First-principles data

At the transition-state theory on optB88-vdW//r²SCAN+rVV10 level, the reaction O-H* + Ru(C6H6)(chd) → O-Ru(C6H6)(chd·H)* (Ru(C6H6)(chd) = (benzene)(1,3-cyclohexadiene)ruthenium) at a full inhibitor layer of acetic acid (bound by AcOH + OH* → C2H3O2* + H2O; 3.4 per nm²), less one molecule per cell, on a-SiO₂ with an OH site density of 4.1 sites/nm² (10 Pa gas pressure, 1.45 nm² cell) (remark: not checked against measurements; a spectator ligand has slipped on or left its metal; an unconfirmed saddle; one patch of a glass that a learned potential made; the product can fall back, so it assumes a further step that takes 1 s; the slab has a lower form; with estimated vibrations) shows a log10 of the net turnover frequency in s⁻¹ at 150 °C, neglecting competing reactions of -14.9, a log10 of the net turnover frequency in s⁻¹ at 250 °C, neglecting competing reactions of -14.9 and a log10 of the net turnover frequency in s⁻¹ at 350 °C, neglecting competing reactions of -15.0. According to transition-state theory on r²SCAN+rVV10, the reaction SiMe2(NMe2)2 → C6H17N2Si* + H* (by C-H scission, with the H going to the surface's N; SiMe2(NMe2)2 = bis(dimethylamino)dimethylsilane) on bare TiN(100) (1.16 nm² cell, gas at 10 Pa) (remark: this method missed its lab check on sticking probabilities; the product can fall back, so it assumes a further step that takes 1 s; with estimated vibrations) has a log10 of the net turnover frequency in s⁻¹ at 150 °C, neglecting competing reactions of -13.0, a log10 of the net turnover frequency in s⁻¹ at 250 °C, neglecting competing reactions of -13.4, a log10 of the net turnover frequency in s⁻¹ at 350 °C, neglecting competing reactions of -13.8 and a log10 of the net turnover frequency in s⁻¹ at 450 °C, neglecting competing reactions of -14.0. At the transition-state theory on rev-vdW-DF2//r²SCAN+rVV10 level, the reaction Mo(CO)6 → Mo(CO)5* + CO at a full inhibitor layer of butanoic acid (bound by nPrCOOH + OH* → C4H7O2* + H2O; 4.5 per nm²), less one molecule per cell, on a-Al₂O₃ with an OH site density of 7.2 sites/nm² (10 Pa gas pressure, 1.11 nm² cell) (remark: not checked against measurements; an unconfirmed saddle; one patch of a glass that a learned potential made; the reference layer relaxed to a lower form; the slab has a lower form; with estimated vibrations) shows a log10 of the net turnover frequency in s⁻¹ at 150 °C, neglecting competing reactions of -19.4, a log10 of the net turnover frequency in s⁻¹ at 250 °C, neglecting competing reactions of -15.9 and a log10 of the net turnover frequency in s⁻¹ at 350 °C, neglecting competing reactions of -13.5. According to transition-state theory on optB88-vdW//r²SCAN+rVV10, the reaction C3H9Si* + H2O → C3H10OSi + H* at a full inhibitor layer of hexamethyldisilazane (bound by SiMe3(NHSiMe3) + H* → SiC3H9* + SiC3H11N; 2.5 per nm²) on a-HfO₂ with an OH site density of 6.7 sites/nm² (10 Pa gas pressure, 1.19 nm² cell) (remark: r2SCAN+rVV10 missed its lab check on layers' densities and losses; one patch of a glass that a learned potential made; with estimated vibrations) has a log10 of the net turnover frequency in s⁻¹ at 150 °C, neglecting competing reactions of -13.9, a log10 of the net turnover frequency in s⁻¹ at 250 °C, neglecting competing reactions of -11.1, a log10 of the net turnover frequency in s⁻¹ at 350 °C, neglecting competing reactions of -9.3 and a log10 of the net turnover frequency in s⁻¹ at 450 °C, neglecting competing reactions of -7.9.